Computed values

* AuCuNi3Sn2 (space group Cm), (010) surface, 5.9 Å film: r2SCAN surface energy 1.15 J/m²
* (10-10) MnNi₃Ga₂ surface (space group P-3m1, #164), t_film = 10.5 Å: HSE06 (remark: doubtful: it includes the strain energy of another functional's geometry) surface energy 1.74 J/m²
* (110) MgSn₂ surface (space group C2/m, #12), t_film = 9.2 Å: r2SCAN (remark: doubtful: it includes the strain energy of another functional's geometry) surface energy 0.49 J/m²
* Ag2Zn2Sn (space group P4/mbm), (100) surface, 11.7 Å film: vdW-DF3-opt1 (remark: doubtful: it includes the strain energy of another functional's geometry) surface energy 0.81 J/m²
* (100) ordered In₀.₅Al₀.₅Se surface (space group P-1, #2), t_film = 14.8 Å: LDA (remark: doubtful: it includes the strain energy of another functional's geometry) surface energy 0.60 J/m²
* Ti2Pt (space group I4/mmm), (100) surface, 9.4 Å film: EAM (force field) surface energy 1.80 J/m²
* Ti4TaRu3Cu2 (space group R3m), (11-20) surface, 8.7 Å film: PBEsol surface energy 2.23 J/m²
* (11-20) CaAl2Si2-type BaMg₂As₂ surface, t_film = 11.2 Å: r2SCAN surface energy 0.76 J/m²
* (100) Li₂SrSnSe₄ surface (space group I-42m, #121), t_film = 3.5 Å: PET-MAD-S 1.6+D3(BJ) (machine-learned potential) surface energy 0.47 J/m²
* (110) Cr₅Al surface (space group P4/mmm, #123), t_film = 8.1 Å: PBEsol (remark: doubtful) surface energy 3.00 J/m²
* (110) Heusler VCo₂Ga surface, t_film = 8.0 Å: SevenNet-0 (machine-learned potential) surface energy 1.63 J/m²
* CrNiP (space group Pnma), (010) surface, 5.2 Å film: r2SCAN (remark: not the ground state; doubtful) surface energy 1.90 J/m²
* (010) Pt₅Cu₇ surface (space group C2/m, #12), t_film = 4.0 Å: PBEsol surface energy 1.98 J/m²
* (110) zinc-blende AlAs surface, t_film = 10.0 Å: SevenNet-0 (machine-learned potential) surface energy 0.59 J/m²
* (100) BeZn₃Te₄ surface (space group I-42m, #121), t_film = 6.0 Å: PBEsol surface energy 0.87 J/m²
* (11-20) Hf₃C₂ surface (space group R-3m, #166), t_film = 8.2 Å: PBEsol surface energy 3.04 J/m²
* (11-20) Pt₂CuIn₄ surface (space group R-3m, #166), t_film = 8.6 Å: MACE-MPA-0 (machine-learned potential) surface energy 0.71 J/m²
* (100) K₂CdCl₄ surface (space group C2/m, #12), t_film = 17.2 Å: optB88-vdW (remark: doubtful: it includes the strain energy of another functional's geometry) surface energy 0.30 J/m²
* (001) Ba₂In₂O₅ surface (space group C2/m, #12), t_film = 11.9 Å: PBEsol surface energy 0.98 J/m²
* MgTi4N5 (space group Immm), (001) surface, 14.9 Å film: BEEF-vdW (remark: doubtful: it includes the strain energy of another functional's geometry) surface energy 2.87 J/m²
* (100) MgY₂Cu₂ surface (space group P4/mbm, #127), t_film = 11.4 Å: HSE06 (remark: doubtful: it includes the strain energy of another functional's geometry) surface energy 1.24 J/m²
* (010) HfSn₂GeO₈ surface (space group Cmmm, #65), t_film = 10.0 Å: HISS+SOC (remark: doubtful: it includes the strain energy of another functional's geometry) surface energy 1.35 J/m²
* Ti3Se (space group Cmcm), (010) surface, 14.1 Å film: mBEEF (remark: doubtful: it includes the strain energy of another functional's geometry) surface energy 2.03 J/m²
* (001) Y₂AgSe surface (space group Cmcm, #63), t_film = 6.2 Å: PBEsol surface energy 1.13 J/m²